Computed values

Task: estimate the Boltzmann equation in r²SCAN result for Pb4Er4HgTe11 in C2/m (temperature: 300).
Answer: average phonon broadening relative to mode frequency at room temperature from the BTE with the r2SCAN functional 10.4 %